c-boron nitride, V_{B}-V_{N} associate
functional: HSE
E(-1/-2) - E_VBM: 2.90 eV
E_CBM - E(-1/-2): 2.89 eV

ordered Hg₀.₂₅Cd₀.₇₅S (No. 215), S_{Hg}
functional: r²SCAN+rVV10 with HSE06 band edges
E(+2/+1) - E_VBM: 0.15 eV
E_CBM - E(+2/+1): 1.51 eV
E(+1/0) - E_VBM: 0.61 eV
E_CBM - E(+1/0): 1.05 eV
E(0/-1) - E_VBM: 1.53 eV
E_CBM - E(0/-1): 0.13 eV

β-Ga2O3 (C2/m), Zn on Ga's site next to a vacancy of O
functional: HSE
E(+1/-1) - E_VBM: 3.15 eV
E_CBM - E(+1/-1): 1.03 eV

barium hexafluoroantimonate (BaSb₂F₁₂) (No. 2), S_{F}, atomic position 2i: 0.24, 0.4, 0.55
functional: HSE
remark: further charges may be stable
E(+3/+2) - E_VBM: 2.21 eV
E_CBM - E(+3/+2): 5.17 eV
E(+2/+1) - E_VBM: 2.29 eV
E_CBM - E(+2/+1): 5.09 eV
E(+1/0) - E_VBM: 3.80 eV
E_CBM - E(+1/0): 3.59 eV

Mg4Sb2O9 (P-3c1), N on O's site, site 6f at 0.29 0 0.25
functional: r²SCAN with HSE06 band edges
E(+1/0) - E_VBM: 1.04 eV
E_CBM - E(+1/0): 3.78 eV
E(0/-1) - E_VBM: 2.60 eV
E_CBM - E(0/-1): 2.22 eV

BaPr₂Sc₂O₇ (No. 136), N_{O}, Wyckoff 8j, x = 0.31, y = 0.31, z = 0.29
functional: HSE
remark: further charges may be stable; 4f levels left out
E(0/-1) - E_VBM: 2.12 eV
E_CBM - E(0/-1): 3.06 eV

wolframite-type indium orthovanadate (No. 13), Mg_{In}
functional: DD-RSH-CAM
E(+1/0) - E_VBM: 1.09 eV
E_CBM - E(+1/0): 2.78 eV
E(0/-1) - E_VBM: 1.48 eV
E_CBM - E(0/-1): 2.39 eV

paracostibite cobalt sulfoantimonide, V_{Sb}
functional: r²SCAN with HSE06 band edges
remark: further charges may be stable
E(+1/-1) - E_VBM: 0.17 eV
E_CBM - E(+1/-1): 0.83 eV
E(-1/-2) - E_VBM: 0.54 eV
E_CBM - E(-1/-2): 0.46 eV

Cd4TeSeS2 (I-42m), In on Cd's site
functional: HSE
E(+1/0) - E_VBM: 1.57 eV
E_CBM - E(+1/0): 0.02 eV

bismuth platinate pyrochlore, F_{O}, Wyck. 8a, frac. coords. 0.12 0.12 0.12
functional: HSE
remark: further charges may be stable
E(+1/0) - E_VBM: 1.81 eV
E_CBM - E(+1/0): 0.28 eV

InAsS₃ (No. 36), Hᵢ
functional: r²SCAN+rVV10 with HSE06 band edges
E(+1/-1) - E_VBM: 0.95 eV
E_CBM - E(+1/-1): 0.55 eV

Ba₃Si₂As₄ (No. 15), P_{As}, 8f lattice site located at 0.25, 0.2, 0.29
functional: r²SCAN+rVV10 with HSE06 band edges
E(+1/0) - E_VBM: 0.01 eV
E_CBM - E(+1/0): 1.31 eV

ZnInAlO₄ (No. 63), Mg_{In}
functional: r²SCAN with HSE06 band edges
remark: further charges may be stable
E(0/-1) - E_VBM: 1.19 eV
E_CBM - E(0/-1): 2.15 eV

BIBO (BiB₃O₆) (No. 29), V_{Bi}
functional: HSE
remark: further charges may be stable
E(+3/+1) - E_VBM: 0.22 eV
E_CBM - E(+3/+1): 5.15 eV
E(+1/-1) - E_VBM: 1.25 eV
E_CBM - E(+1/-1): 4.13 eV
E(-1/-3) - E_VBM: 1.68 eV
E_CBM - E(-1/-3): 3.69 eV

4H-carborundum, C_{Si}-Oᵢ associate
functional: r²SCAN
remark: C_Si–O_i(+3) can rearrange into a lower defect; the host may rearrange around C_Si–O_i(+3); C_Si–O_i(+1) can rearrange into a lower defect; C_Si–O_i can rearrange into a lower defect
E(+3/+1) - E_VBM: -0.22 eV

Ca₂Mg(PO₄)₂·2H₂O (No. 2), F_{O}, atomic position 2i: 0.07, 0.95, 0.28
functional: HSE
E(+1/-1) - E_VBM: 4.50 eV
E_CBM - E(+1/-1): 2.98 eV

Ba₃P₂Se₈ (No. 14), Br_{Se}, on the 4e position, fractional coordinates 0.12, 0.55, 0.15
functional: HSE
remark: further charges may be stable
E(+1/-1) - E_VBM: 1.18 eV
E_CBM - E(+1/-1): 0.85 eV

Ba₃Nb₂O₂(PO₄)₄ (No. 2), Hᵢ
functional: DD-RSH-CAM
E(+1/0) - E_VBM: 4.52 eV
E_CBM - E(+1/0): 2.69 eV
E(0/-1) - E_VBM: 6.99 eV
E_CBM - E(0/-1): 0.22 eV

Bi2GeO5 (Cmc21), Ge vacancy
functional: HSE
E(0/-4) - E_VBM: 2.02 eV
E_CBM - E(0/-4): 1.77 eV

orthorhombic calcium silicon nitride, Ni_{Ca}, Wyckoff 8c, x = 0.24, y = 0.51, z = 0.57
functional: r²SCAN with HSE06 band edges
remark: further charges may be stable
E(+2/0) - E_VBM: 0.20 eV
E_CBM - E(+2/0): 4.55 eV
E(0/-1) - E_VBM: 2.14 eV
E_CBM - E(0/-1): 2.60 eV
E(-1/-2) - E_VBM: 3.08 eV
E_CBM - E(-1/-2): 1.67 eV

bixbyite scandium sesquioxide, Zr_{Sc}
functional: HSE
E(+1/-1) - E_VBM: 5.21 eV
E_CBM - E(+1/-1): 0.48 eV

barium tritelluride (BaTe₃) (No. 113), V_{Te}, on the 4e position, fractional coordinates 0.2, 0.7, 0.5
functional: r²SCAN+rVV10 with HSE06 band edges
remark: further charges may be stable
E(+2/0) - E_VBM: 0.34 eV
E_CBM - E(+2/0): 1.16 eV
E(0/-2) - E_VBM: 1.27 eV
E_CBM - E(0/-2): 0.23 eV

Bi₂MgO₄ (No. 12), Ni_{Mg}
functional: r²SCAN with HSE06 band edges
E(+2/+1) - E_VBM: 0.93 eV
E_CBM - E(+2/+1): 2.30 eV
E(+1/0) - E_VBM: 1.22 eV
E_CBM - E(+1/0): 2.01 eV

NaErO₂ (No. 15), V_{Er}, on the 4e position, fractional coordinates 0, 0.31, 0.25
functional: HSE
remark: further charges may be stable; 4f levels left out
E(+2/+1) - E_VBM: 0.22 eV
E_CBM - E(+2/+1): 5.65 eV
E(+1/-2) - E_VBM: 1.29 eV
E_CBM - E(+1/-2): 4.58 eV
E(-2/-3) - E_VBM: 1.60 eV
E_CBM - E(-2/-3): 4.27 eV

CaFe2O4-type strontium yttrate, N_{O}, Wyckoff 4c, x = 0.29, y = 0.25, z = 0.82
functional: HSE
remark: further charges may be stable
E(+3/+2) - E_VBM: 1.29 eV
E_CBM - E(+3/+2): 4.05 eV
E(+2/0) - E_VBM: 1.31 eV
E_CBM - E(+2/0): 4.03 eV
E(0/-1) - E_VBM: 2.12 eV
E_CBM - E(0/-1): 3.22 eV

rhombohedral gallium(III) fluoride, O_{F}
functional: r²SCAN with HSE06 band edges
E(+1/0) - E_VBM: 1.98 eV
E_CBM - E(+1/0): 5.77 eV
E(0/-1) - E_VBM: 4.74 eV
E_CBM - E(0/-1): 3.01 eV

triclinic tungstia (No. 2), V_{W}, atomic position 2i: 0.25, 0.53, 0.72
functional: r²SCAN with HSE06 band edges
remark: further charges may be stable
E(+4/+2) - E_VBM: 0.37 eV
E_CBM - E(+4/+2): 2.60 eV
E(+2/-2) - E_VBM: 1.65 eV
E_CBM - E(+2/-2): 1.32 eV
E(-2/-6) - E_VBM: 2.37 eV
E_CBM - E(-2/-6): 0.60 eV

double perovskite Ba₂DySbO₆, F_{O}
functional: HSE
remark: 4f levels left out
E(+1/-1) - E_VBM: 4.10 eV
E_CBM - E(+1/-1): 1.53 eV

Zn₃P₂S₈ (No. 118), In_{Zn}, 4h site at (0, 0.5, 0.02)
functional: DD-RSH-CAM
remark: further charges may be stable
E(+1/-1) - E_VBM: 2.93 eV
E_CBM - E(+1/-1): 1.13 eV

LiCl·H₂O (No. 63), V_{O}
functional: HSE
remark: further charges may be stable
E(+2/0) - E_VBM: 2.11 eV
E_CBM - E(+2/0): 4.83 eV

ordered Mg₀.₂Hg₀.₈Se (No. 119), V_{Hg}, on the 4e position, fractional coordinates 0, 0, 0.2
functional: HSE
E(+4/+2) - E_VBM: 0.22 eV
E_CBM - E(+4/+2): 0.20 eV

ferroelectric orthorhombic hafnium(IV) oxide, Al_{Hf}-F_{O} associate
functional: PBE0
remark: the host may rearrange around Al_Hf–F_O(+2)
E(+2/+1) - E_VBM: 0.74 eV